Calculated properties

Within HSE06 on r²SCAN geometries, an O atom (bonded to 3 Ga at 1.88 to 1.93 Å) in underdense amorphous InGaZnO<sub>4</sub> of density 5.53 g/cm³ (quenched structure 7, no defects) (remark: such values missed their lab check; a learned potential made the glass) is found to have a quadrupole coupling C_Q of ¹⁷O of 5.34 MHz.